r²SCAN+rVV10 gives AuVSe₂ (P2₁/m) a net spin moment of 0.00 Bohr magnetons per atom.

DFT-r2SCAN predicts that W7Si3 (I422) has a net spin moment of 0.00 Bohr magnetons per atom.

vdW-DF3-opt2 gives Ge₂SbTe₂ (R3m) a net spin moment of 0.00 Bohr magnetons per atom.

DFT-r2SCAN predicts that ErRu₃O₉ (R-3m) (remark: 4f moments left out) has a net spin moment of 0.00 Bohr magnetons per atom.

DFT-r2SCAN gives Li₆Ca₁₄P₆SI₁₄ (P-3) a net spin moment of 0.00 Bohr magnetons per atom.

r²SCAN+rVV10 predicts that GeTa₂Te₆ (P1) has a net spin moment of 0.00 Bohr magnetons per atom.

r²SCAN+rVV10 predicts that PdGaF7 (C2221) has a net spin moment of 0.00 Bohr magnetons per atom.

DFT-r2SCAN gives ordered In₀.₄Ga₀.₆N (P4₂/mmc) a net spin moment of 0.00 Bohr magnetons per atom.

r²SCAN+U+rVV10 gives Rb₂MnCl₄ (I4/mmm) a net spin moment of 0.00 Bohr magnetons per atom.

r²SCAN+rVV10 predicts that Ba2MoO4 (I4/mmm) has a net spin moment of 0.00 Bohr magnetons per atom.

r²SCAN+U gives WO(BO₃) (Cmm2) a net spin moment of 0.00 Bohr magnetons per atom.

r²SCAN+U gives CuAuCrO5 (Cmmm) (remark: the magnetic order is undecided) a net spin moment of 0.29 Bohr magnetons per atom.

r²SCAN+rVV10 gives ZrV₂S₅ (P-1) a net spin moment of 0.00 Bohr magnetons per atom.

r²SCAN+rVV10 gives HgBe₃O₄ (Pna2₁) a net spin moment of 0.00 Bohr magnetons per atom.

DFT-r2SCAN predicts that ordered Sn₀.₅Ge₀.₅ (Pmma) has a net spin moment of 0.00 Bohr magnetons per atom.

DFT-r2SCAN predicts that WMnCo2 (Fm-3m) has a net spin moment of 1.67 Bohr magnetons per atom.

DFT-r2SCAN gives Zr₂Nb₄Mn₇ (R-3m) a net spin moment of 0.00 Bohr magnetons per atom.

r²SCAN+U gives YAlB₂O₆ (P2₁2₁2₁) a net spin moment of 0.00 Bohr magnetons per atom.

r²SCAN+rVV10 gives LaAu₃S₃ (P2/c) a net spin moment of 0.00 Bohr magnetons per atom.

DFT-r2SCAN predicts that MgInO₂ (P3) has a net spin moment of 0.00 Bohr magnetons per atom.

DFT-r2SCAN gives Ni₃Cu₃Te (Amm2) (remark: the magnetic order is undecided) a net spin moment of 0.00 Bohr magnetons per atom.

DFT-r2SCAN predicts that Cu₂HfO₃ (C2/m) has a net spin moment of 0.00 Bohr magnetons per atom.

DFT-HSE06 gives Al₂VO₄ (P4₁22) a net spin moment of 0.00 Bohr magnetons per atom.

DFT-HSE06 predicts that Be₄Ni₃Al₅O₁₆ (P1) (remark: the magnetic order is undecided) has a net spin moment of 0.11 Bohr magnetons per atom.